According to r2SCAN+rVV10, MgBe2P2 (P-3m1) has a calculated least direct gap of 3.10 eV.